Calculated properties

monoclinic Mo2NbTi8 in C2/m, no. 12
functional: DFT-r2SCAN
log moment slope with log volume: 6.45
hydrostatic bulk modulus: 124 GPa

cubic CaCu3Ir4O12 in Im-3, no. 204
functional: DFT-r2SCAN
log moment slope with log volume: 1.83
hydrostatic bulk modulus: 242 GPa

tetragonal Fe2GdSi2 in I4/mmm, no. 139
functional: DFT-r2SCAN
log moment slope with log volume: 0.29
hydrostatic bulk modulus: 125 GPa

CoPd in R-3m
functional: DFT-r2SCAN
log moment slope with log volume: 0.19
hydrostatic bulk modulus: 193 GPa

Ni3Sn(PO4)4 in Pm
functional: r²SCAN+U
log moment slope with log volume: 0.86
hydrostatic bulk modulus: 63.6 GPa

monoclinic C3Mn2Zr2 in C2/m, no. 12
functional: DFT-r2SCAN
log moment slope with log volume: 1.70
hydrostatic bulk modulus: 153 GPa

monoclinic Fe2Ni5Pt4 in C2/m, no. 12
functional: DFT-r2SCAN
log moment slope with log volume: 0.60
hydrostatic bulk modulus: 221 GPa

orthorhombic B3Fe8Ge2 in Pmmn, no. 59
functional: DFT-r2SCAN
log moment slope with log volume: 0.92
hydrostatic bulk modulus: 183 GPa